Calculated properties

MnRuLa2O6 in #225 | LDA | mean atomic volume: 11.3 Å³/atom